Calculated properties

According to r2SCAN+rVV10, C24H20BCs (I-42m) has a calculated lowest direct bandgap of 4.06 eV. At the r2SCAN meta-GGA level, Al2Ga6Zn (#187) shows a mean Bader basin volume V_Bader of Zn of 15.8 Å^3, a mean Bader basin volume V_Bader of Ga of 18.0 Å^3 and a mean Bader basin volume V_Bader of Al of 15.0 Å^3. According to HSE06 hybrid DFT, AlLaLi2O4 (#121) has a calculated lowest direct bandgap of 6.69 eV and a calculated band gap in the presence of spin-orbit coupling of 6.56 eV. According to r2SCAN+U shifted to the HSE06 gap, SrMnF6 (R-3m) has an optical absorption edge at 1 μm⁻¹ (direct transitions only) of 5.55 eV, a calculated offset of the absorption onset above the band gap of 0.37 eV, an optical absorption edge at 10 μm⁻¹ (direct transitions only) of 6.20 eV, a direct absorption coefficient at 589 nm of 0.00 per μm and an ideal solar cell efficiency for a 0.5 μm thick absorber with direct absorption only of 0.0 %.